First-principles data

compound & symmetry & theory & result \\
\hline
CoAuSe$_{2}$ & P6$_{3}$/mmc, #194 & DFT-r2SCAN & interband ε$_{2}$ at 3 eV 8.1; interband ε$_{2}$ at 5 eV 6.8 \\
Ca$_{3}$RhAl$_{3}$Si$_{2}$ & P$\bar{6}$2m, #189 & DFT-r2SCAN & interband ε$_{2}$ at 3 eV 13; interband ε$_{2}$ at 5 eV 7.1 \\
Nb5W4Mn & P4/mmm & DFT-r2SCAN & interband ε$_{2}$ at 3 eV 20; interband ε$_{2}$ at 5 eV 21 \\
Sr$_{2}$HoReO$_{6}$ & Fm$\bar{3}$m, #225 & DFT-r2SCAN & interband ε$_{2}$ at 0.5 eV 1.1; interband ε$_{2}$ at 0.75 eV 0.25; interband ε$_{2}$ at 1 eV 0.08; interband ε$_{2}$ at 1.25 eV 0.01; interband ε$_{2}$ at 1.5 eV 0.00; interband ε$_{2}$ at 2 eV 0.00 \\
ScCoAl & P$\bar{6}$2m, #189 & DFT-r2SCAN & interband ε$_{2}$ at 3 eV 14; interband ε$_{2}$ at 5 eV 6.0 \\
LaAgAu4 & F-43m & DFT-r2SCAN & interband ε$_{2}$ at 3 eV 8.2; interband ε$_{2}$ at 5 eV 5.4 \\
ordered MgIn$_{0.5}$Ga$_{1.5}$ & C2/c, #15 & DFT-r2SCAN & interband ε$_{2}$ at 0.5 eV 211; interband ε$_{2}$ at 0.75 eV 146; interband ε$_{2}$ at 1 eV 100; interband ε$_{2}$ at 1.25 eV 65; interband ε$_{2}$ at 1.5 eV 41; interband ε$_{2}$ at 2 eV 21 \\
Nb$_{4}$RuIr$_{3}$ & Pmmm, #47 & DFT-r2SCAN & interband ε$_{2}$ at 3 eV 26; interband ε$_{2}$ at 5 eV 14 \\
Y$_{4}$RuRh$_{2}$ & I4/mmm, #139 & DFT-r2SCAN & interband ε$_{2}$ at 0.5 eV 47; interband ε$_{2}$ at 0.75 eV 36; interband ε$_{2}$ at 1 eV 39; interband ε$_{2}$ at 1.25 eV 29; interband ε$_{2}$ at 1.5 eV 18; interband ε$_{2}$ at 2 eV 12 \\
Ta$_{3}$Te$_{4}$Se$_{2}$ & C2/m, #12 & r2SCAN+rVV10 & interband ε$_{2}$ at 3 eV 7.6; interband ε$_{2}$ at 5 eV 9.9 \\
HfPt4Al3 & R-3m & DFT-r2SCAN & interband ε$_{2}$ at 0.5 eV 54; interband ε$_{2}$ at 0.75 eV 45; interband ε$_{2}$ at 1 eV 46; interband ε$_{2}$ at 1.25 eV 38; interband ε$_{2}$ at 1.5 eV 27; interband ε$_{2}$ at 2 eV 16 \\
TiRhSi & Pnma & DFT-r2SCAN & interband ε$_{2}$ at 0.5 eV 20; interband ε$_{2}$ at 0.75 eV 27; interband ε$_{2}$ at 1 eV 35; interband ε$_{2}$ at 1.25 eV 34; interband ε$_{2}$ at 1.5 eV 31; interband ε$_{2}$ at 2 eV 25 \\